Compound; Symmetry; System; Functional; Result
strontium tin telluride (SrSnTe3); Pnma, No. 62; 119Sn Mössbauer spectrum; r²SCAN+rVV10; "Sn isomer shift δ (vs. CaSnO3 or SnO2) 2.33 mm/s; QS(Sn) 0.05 mm/s; Vzz(Sn) 0.51 ×10²¹ V/m²; Sn-site field-gradient asymmetry parameter 0.98"
Sc-Rh-Au compound Sc5RhAu4; P4/mmm, No. 123; -; r²SCAN; "Sc 3d projected DOS at the Fermi level (states/eV per Sc atom) 0.68; Rh 4d projected DOS at the Fermi level (states/eV per Rh atom) 0.51; Au 5d projected DOS at the Fermi level (states/eV per Au atom) 0.093"
AuSbTe2; R-3m, No. 166; -; r²SCAN+rVV10; "Vzz(Sb) -1.81 ×10²¹ V/m²; Sb-site field-gradient asymmetry parameter 0.00; Sb NQCC (absolute value) 23.7 MHz; highest nuclear quadrupole resonance frequency of antimony 7.12 MHz; Vzz(Te) 1.84 ×10²¹ V/m²; Te-site field-gradient asymmetry parameter 0.00"
Ba-Mg-Pb compound BaMg3Pb2; C2/m, No. 12; -; r²SCAN; "Re(ε) at 633 nm 4.2; absorptive part ε2 of the complex permittivity for 633 nm light 27"